[detailed balance with unit sticking on rev-vdW-DF2] 1,3-c-C6H8 adsorbate on Rh(100), chd: 1,3-cyclohexadiene (remark: this method missed its lab check on binding energies): desorption rate constant at 200 °C, log10(k/s⁻¹) = -10.4, desorption rate constant at 300 °C, log10(k/s⁻¹) = -5.4, desorption rate constant at 400 °C, log10(k/s⁻¹) = -2.0
[detailed balance with unit sticking on optB88-vdW//rev-vdW-DF2] SiF2I2 adsorbed on Co/Si-terminated CoSi2(110) (remark: the same calculation in rev-vdW-DF2 missed its lab check on binding energies): desorption rate constant at 200 °C, log10(k/s⁻¹) = 8.1, desorption rate constant at 300 °C, log10(k/s⁻¹) = 9.6, desorption rate constant at 400 °C, log10(k/s⁻¹) = 10.6
[detailed balance with unit sticking on optB88-vdW//rev-vdW-DF2] CH3N(CH3)CH2CHCH2 adsorbed on Al-terminated Ni2Al3(10-11) (remark: the same calculation in rev-vdW-DF2 missed its lab check on binding energies): desorption rate constant at 200 °C, log10(k/s⁻¹) = -8.2, desorption rate constant at 300 °C, log10(k/s⁻¹) = -3.3, desorption rate constant at 400 °C, log10(k/s⁻¹) = 0.1
[detailed balance with unit sticking on r2SCAN+rVV10//rev-vdW-DF2] [Al(N(CH3)2)2Cl] adsorbed on the RuAl(110) slab with both Al and Ru in its terminating layer (remark: the same calculation in rev-vdW-DF2 missed its lab check on binding energies; the slab's lower magnetic state isn't used): desorption rate constant at 200 °C, log10(k/s⁻¹) = -15.0, desorption rate constant at 300 °C, log10(k/s⁻¹) = -9.0, desorption rate constant at 400 °C, log10(k/s⁻¹) = -4.7
[detailed balance with unit sticking on rev-vdW-DF2] CH3N(CH3)CH2CHCH2/NiSi(010) (Ni/Si-terminated, axis convention b < a < c) (remark: this method missed its lab check on binding energies): desorption rate constant at 200 °C, log10(k/s⁻¹) = -9.6, desorption rate constant at 300 °C, log10(k/s⁻¹) = -4.4, desorption rate constant at 400 °C, log10(k/s⁻¹) = -0.8
[detailed balance with unit sticking on optB88-vdW//rev-vdW-DF2] cyclo[CH(SiI3)CHCHCHCH] adsorbed on Si-terminated ZrSi2(021) (axes c < a < b) (remark: the same calculation in rev-vdW-DF2 missed its lab check on binding energies): desorption rate constant at 200 °C, log10(k/s⁻¹) = 1.6, desorption rate constant at 300 °C, log10(k/s⁻¹) = 4.8, desorption rate constant at 400 °C, log10(k/s⁻¹) = 6.9
[detailed balance with unit sticking on rev-vdW-DF2] Al(CH3CH(CH2)CH3)2I adsorbed on Al/Cu-terminated η2-CuAl(001) (axes b < c < a) (remark: this method missed its lab check on binding energies): desorption rate constant at 200 °C, log10(k/s⁻¹) = -1.5, desorption rate constant at 300 °C, log10(k/s⁻¹) = 2.1, desorption rate constant at 400 °C, log10(k/s⁻¹) = 4.5
[detailed balance with unit sticking on rev-vdW-DF2] AlH2Cl adspecies on the Al termination of NiAl(100) (remark: this method missed its lab check on binding energies): desorption rate constant at 200 °C, log10(k/s⁻¹) = -10.8, desorption rate constant at 300 °C, log10(k/s⁻¹) = -6.0, desorption rate constant at 400 °C, log10(k/s⁻¹) = -2.7
[detailed balance with unit sticking on optB88-vdW//rev-vdW-DF2] ZrCl3* on Al-terminated D0₂₃ (tI16) ZrAl3(110) (remark: the same calculation in rev-vdW-DF2 missed its lab check on binding energies): desorption rate constant at 200 °C, log10(k/s⁻¹) = -12.4, desorption rate constant at 300 °C, log10(k/s⁻¹) = -7.2, desorption rate constant at 400 °C, log10(k/s⁻¹) = -3.6
[detailed balance with unit sticking on rev-vdW-DF2] AlH(CH3)2 on Al/Cu-terminated θ-CuAl2(101) (remark: this method missed its lab check on binding energies): desorption rate constant at 200 °C, log10(k/s⁻¹) = 3.1, desorption rate constant at 300 °C, log10(k/s⁻¹) = 5.5, desorption rate constant at 400 °C, log10(k/s⁻¹) = 7.1